Computed values

hexagonal CSi [P63mc, No. 186], O interstitial at the Si-core 30° basal Shockley partial dislocation, 4H polytype, Burgers vector 1/3⟨1-100⟩, line along ⟨11-20⟩, glide plane (0001), core structure: glide set, with its core atoms paired along the line, one defect per 12.3 Å of line | HSE06 on r2SCAN geometries (remark: not checked against measurements) | ground-state charge of the core-segregated defect with E_F at the middle of the band gap 0.00 e | lowest-formation-energy charge state in the bulk crystal, E_F at midgap 0.00 e | (0/-2) transition level above the bulk valence band maximum for the defect in bulk material 2.50 eV